Simulation summary

1. reaction Mo(CH2CHCH2)Cp(CO)2* → Mo(CH2CHCH)Cp(CO)2* + H* on Mo(110): harmonic transition-state theory on r2SCAN+rVV10//rev-vdW-DF2 (remark: the same calculation in rev-vdW-DF2 missed its lab check on barriers; it probably has a faster way to split) log10 k_fwd (s⁻¹) at 200 °C 5.2, log10 k_fwd (s⁻¹) at 300 °C 6.8, log10 k_fwd (s⁻¹) at 400 °C 7.9, lg(k_rev/s⁻¹) at 300 °C, site-normalised, unit coverages -4.3, log10 of the reaction probability per gas-surface collision at 300 °C 0.0
2. reaction Hacac* → acac* + H* on Al/Sc-terminated Al3Sc(111), Hacac: acetylacetone (enol), acac: acetylacetonate: harmonic transition-state theory on r2SCAN+rVV10//rev-vdW-DF2 (remark: the same calculation in rev-vdW-DF2 missed its lab check on barriers) log10 k_fwd (s⁻¹) at 200 °C 9.3, log10 k_fwd (s⁻¹) at 300 °C 9.8, log10 k_fwd (s⁻¹) at 400 °C 10.2, lg(k_rev/s⁻¹) at 300 °C, site-normalised, unit coverages -2.2, log10 of the reaction probability per gas-surface collision at 300 °C 0.0
3. the reaction Ni(EtCp)2* → Ni(EtCp)* + (EtCp)* on Al/Ni-terminated NiAl(110): harmonic transition-state theory on optB88-vdW//rev-vdW-DF2 (remark: the same calculation in rev-vdW-DF2 missed its lab check on barriers; the saddle is mainly another motion than the bond's breaking) log10 k_fwd (s⁻¹) at 200 °C 5.4, log10 k_fwd (s⁻¹) at 300 °C 6.7, log10 k_fwd (s⁻¹) at 400 °C 7.6, lg(k_rev/s⁻¹) at 300 °C, site-normalised, unit coverages -6.2, log10 of the reaction probability per gas-surface collision at 300 °C -2.7
4. reaction Si2Cl6* → 2 SiCl3* on Si-terminated C49-TiSi2(021) (axes a < c < b): harmonic transition-state theory on r2SCAN+rVV10//rev-vdW-DF2 (remark: the same calculation in rev-vdW-DF2 missed its lab check on barriers; only an estimate, as no saddle converged; further bonds break past the saddle) log10 k_fwd (s⁻¹) at 200 °C 3.2, log10 k_fwd (s⁻¹) at 300 °C 4.7, log10 k_fwd (s⁻¹) at 400 °C 5.8, lg(k_rev/s⁻¹) at 300 °C, site-normalised, unit coverages -7.5, log10 of the reaction probability per gas-surface collision at 300 °C -8.5
5. the reaction Al(N(CH3)2)3Cl* → Al(N(CH3)2)3* + Cl* on Al-terminated θ-CuAl2(001): harmonic transition-state theory on RPBE//rev-vdW-DF2 log10 k_fwd (s⁻¹) at 200 °C 7.4, log10 k_fwd (s⁻¹) at 300 °C 8.5, log10 k_fwd (s⁻¹) at 400 °C 9.3, lg(k_rev/s⁻¹) at 300 °C, site-normalised, unit coverages 5.3
6. CCOH(ads) → CCO(ads) + H(ads) on the Ru(101̄1) surface: harmonic transition-state theory on RPBE//rev-vdW-DF2 log10 k_fwd (s⁻¹) at 200 °C 2.8, log10 k_fwd (s⁻¹) at 300 °C 4.6, log10 k_fwd (s⁻¹) at 400 °C 5.9, lg(k_rev/s⁻¹) at 300 °C, site-normalised, unit coverages -3.4
7. reaction Mo(N(CH3)2)3N* + H* → Mo(N(CH3)2)2N* + HN(CH3)2* on Mo/N-terminated β-Mo2N(001): harmonic transition-state theory on rev-vdW-DF2 (remark: this method missed its lab check on barriers) log10 of the site-normalized forward rate constant in s⁻¹ at unit coverages, 200 °C -3.4, log10 of the site-normalized forward rate constant in s⁻¹ at unit coverages, 300 °C -0.6, log10 of the site-normalized forward rate constant in s⁻¹ at unit coverages, 400 °C 1.5, lg(k_rev/s⁻¹) at 300 °C, site-normalised, unit coverages 0.3
8. reaction Ti(N(CH3)2)2(NH)Cl2* → Ti(N(CH3)2)2Cl2* + NH* on N/Ti-terminated TiN(100): harmonic transition-state theory on rev-vdW-DF2 (remark: this method missed its lab check on barriers) log10 k_fwd (s⁻¹) at 200 °C -9.9, log10 k_fwd (s⁻¹) at 300 °C -5.9, log10 k_fwd (s⁻¹) at 400 °C -3.1, lg(k_rev/s⁻¹) at 300 °C, site-normalised, unit coverages 2.6